Calculated properties

We ran DFT (LDA) on polar orthorhombic (Pca21) HfO2 with Al on 6.25% of the cation sites and Ta on 6.25% of the cation sites (clamped to the polar phase's (001) plane at 0% biaxial strain, in its own lowest orientation, one quasi-random Hf28Al2Ta2O64 cell) (remark: not checked against measurements) and found that its calculated electronic band gap (counting any defect levels) is 3.76 eV.
We ran HSE06 on r2SCAN+rVV10 geometries on Ge- and Ti-codoped o-Hf0.5Zr0.5O2 (Pca2₁), Ge at 3.12% and Ti at 3.12% of the cation sublattice (zero external stress, one special quasi-random Hf15Zr15GeTiO64 cell, domain-wall-free switching with interchange of the spacer and polar layers) (remark: another path to the same state is lower) and found that its calculated electronic band gap (at the transition state) is 5.15 eV.
We ran DFT (r2SCAN) on planar-constrained hexagonal h-GaN with 8.33% of the cations replaced by Ca and 8.33% by Ti (wz (0001) in-plane lattice, ε∥ = +2%, 1 SQS, Ga40Ca4Ti4N48) (remark: the same calculation in HSE06 missed its lab check) and found that its calculated electronic band gap (counting any defect levels) is 1.80 eV.
When orthorhombic Pca2_1 HfO2 with Al and Y on 3.12% and 3.12% of the cation sites and compensating V_O on 1.56% of the O sites (σ = 0, single SQS configuration, Hf30AlYO63) is calculated with DFT (LDA) (remark: not checked against measurements), the calculated electronic band gap (counting any defect levels) is 3.73 eV.
When wurtzite ZnO with 25% Na and 25% B on the cation sublattice (σ = 0, single SQS configuration, Zn24Na12B12O48) is calculated with DFT (LDA) (remark: the same calculation in HSE06 missed its lab check), the calculated electronic band gap (counting any defect levels) is 1.57 eV.
We ran DFT (r2SCAN) on planar-constrained hexagonal h-GaN with 8.33% of the cations replaced by Mg and 8.33% by Hf (wz (0001) in-plane lattice, ε∥ = -2%, 1 SQS, Ga40Mg4Hf4N48) (remark: the same calculation in HSE06 missed its lab check) and found that its calculated electronic band gap (counting any defect levels) is 2.13 eV.
We ran HSE06 on r2SCAN+rVV10 geometries on wurtzite GaN with Be on 4.17% of the cation sites and Ti on 4.17% of the cation sites (stress-free, one quasi-random Ga44Be2Ti2N48 cell, uniform polarization reversal through the layered hexagonal structure) and found that its calculated electronic band gap (at the transition state) is 2.85 eV.
We ran DFT (LDA) on the antipolar Pbca phase of Hf0.5Zr0.5O2 with 12.5% Ce substitution on the cation sublattice (coherent with the (001) plane of the polar phase at 0% biaxial strain, in its own most stable orientation, one SQS supercell (Hf14Zr14Ce4O64)) (remark: not checked against measurements) and found that its calculated electronic band gap (counting any defect levels) is 2.20 eV.
We ran HSE06 on r2SCAN+rVV10 geometries on cubic rocksalt (B1) GaN with beryllium and titanium substituting 12.5% and 12.5% of the cations, respectively (σ = 0, single SQS configuration, Ga36Be6Ti6N48) (remark: this method missed its lab check) and found that its calculated electronic band gap (counting any defect levels) is 2.72 eV.
We ran HSE06 on r2SCAN+rVV10 geometries on O-deficient, Sr-doped monoclinic Hf0.25Zr0.75O2 (P21/c), 3.12% of cation sites holding Sr and 1.56% of O sites empty for charge neutrality (σ = 0, single SQS configuration, Zr24Hf7SrO63) (remark: not checked against measurements) and found that its calculated electronic band gap (counting any defect levels) is 5.18 eV.
We ran HSE06 on r2SCAN+rVV10 geometries on wurtzite AlN with 8.33% Ca and 8.33% Hf on the cation sublattice ((0001) film, equibiaxial strain -1%, one SQS realization (Al40Ca4Hf4N48), lowest unconstrained path found for polarization switching in 48 f.u.) and found that its calculated electronic band gap (at the transition state) is 4.01 eV.
We ran r2SCAN+rVV10 on a bilayer of GaSe-type GaInS2 (S-Ga-In-S from the bottom) in AbbA CaaC stacking (stacking written from the bottom layer up, anion sites capitalized) (remark: not checked against measurements) and found that its calculated electronic band gap is 1.86 eV.
We ran HSE06 on r2SCAN+rVV10 geometries on antipolar orthorhombic (Pbca) HfO2 doped with 6.25 cat.% Ca, charge-compensated by oxygen vacancies on 3.12% of the O sites (coherent with the (001) plane of the polar phase at -2% biaxial strain, in its own most stable orientation, one SQS supercell (Hf30Ca2O62)) (remark: not checked against measurements) and found that its calculated electronic band gap (counting any defect levels) is 5.31 eV.
We ran HSE06 on r2SCAN+rVV10 geometries on planar-constrained hexagonal h-AlN with 16.7% of the cations replaced by Ca and 16.7% by Si (wz (0001) in-plane lattice, ε∥ = -2%, 1 SQS, Al32Ca8Si8N48) (remark: this method missed its lab check) and found that its calculated electronic band gap (counting any defect levels) is 2.15 eV.
We ran DFT (LDA) on the P21/c monoclinic phase of HfO2 with La dopants on 9.38% of cation sites and V co-dopants on 9.38% (σ = 0, single SQS configuration, Hf26La3V3O64) (remark: not checked against measurements) and found that its calculated electronic band gap (counting any defect levels) is 1.90 eV.
When HfO2 in the monoclinic P21/c phase with cation-site fractions of 3.12% La and 3.12% Y and a compensating O-site vacancy fraction of 1.56% (σ = 0, single SQS configuration, Hf30LaYO63) is calculated with HSE06 on r2SCAN+rVV10 geometries (remark: not checked against measurements), the calculated electronic band gap (counting any defect levels) is 5.07 eV.
We ran HSE06 on r2SCAN+rVV10 geometries on O-deficient, Ga-doped monoclinic ZrO2 (P21/c), 6.25% of cation sites holding Ga and 1.56% of O sites empty for charge neutrality (coherent with the (111) plane of the polar phase at +3% biaxial strain, in its own most stable orientation, one SQS supercell (Zr30Ga2O63)) (remark: not checked against measurements) and found that its calculated electronic band gap (counting any defect levels) is 5.29 eV.
When Li+P co-substituted AlN in the zinc blende structure (cation site fractions: Li 12.5%, P 12.5%) (σ = 0, single SQS configuration, Al36Li6P6N48) is calculated with HSE06 on r2SCAN+rVV10 geometries (remark: this method missed its lab check), the calculated electronic band gap (counting any defect levels) is 2.35 eV.
We ran hybrid DFT (HSE06) on Al/H co-substituted polar orthorhombic ZrO2, Al at 6.25% of the cation sublattice and H at 3.12% of the anion sublattice (σ = 0, single SQS configuration, Zr30Al2O62H2) (remark: not checked against measurements) and found that its calculated electronic band gap (counting any defect levels) is 5.32 eV.
We ran HSE06 on r2SCAN+rVV10 geometries on Mg+Ge co-substituted GaN in the zinc blende structure (cation site fractions: Mg 12.5%, Ge 12.5%) (σ = 0, single SQS configuration, Ga36Mg6Ge6N48) (remark: this method missed its lab check) and found that its calculated electronic band gap (counting any defect levels) is 2.81 eV.
When planar-constrained hexagonal h-AlN with 16.7% of the cations replaced by Ca and 16.7% by Hf (wz (0001) in-plane lattice, ε∥ = +3%, 1 SQS, Al32Ca8Hf8N48) is calculated with DFT (PBEsol) (remark: the same calculation in HSE06 missed its lab check), the calculated electronic band gap (counting any defect levels) is 0.82 eV.
When tetragonal HfO2:Sc,P (P42/nmc, 9.38% Sc and 9.38% P relative to all cations) (σ = 0, single SQS configuration, Hf26Sc3P3O64) is calculated with HSE06 on r2SCAN+rVV10 geometries (remark: not checked against measurements; the tetragonal cell is distorted, and is tetragonal only on average), the calculated electronic band gap (counting any defect levels) is 6.09 eV.
We ran HSE06 on r2SCAN+rVV10 geometries on wurtzite AlN with Li on 8.33% of the cation sites and Ti on 16.7% of the cation sites (stress-free, one quasi-random Al36Ti8Li4N48 cell, lowest unconstrained path found for polarization reversal in 48 formula units) and found that its calculated electronic band gap (at the transition state) is 2.18 eV.
We ran HSE06 on r2SCAN+rVV10 geometries on polar orthorhombic (Pca21) Hf0.5Zr0.5O2 with Sr on 3.12% of the cation sites and compensating vacancies on 1.56% of the O sites (clamped to the polar phase's (111) plane at +2% biaxial strain, in its own lowest orientation, one quasi-random Zr16Hf15SrO63 cell) (remark: not checked against measurements) and found that its calculated electronic band gap (counting any defect levels) is 5.14 eV.